Computed values

rutile GeO2, interstitial Na, optimal growth conditions for doping, Na at -1.99 eV on a chemical-potential scale where the pure element is 0
functional: r²SCAN with HSE06 band edges + a hydrogenic model with r²SCAN's band mass
remark: a lower state may be missing; not checked against measurements
formation energy (charge 0, Fermi level at VBM): 5.14 eV

surface-bound MoCl2 on silicon-terminated Mo3Si(110)
functional: r²SCAN+rVV10//rev-vdW-DF2
remark: the same calculation in rev-vdW-DF2 missed its lab check
E_f [reference phases: Mo(s), HCl(g), H2(g)]: -2.13 eV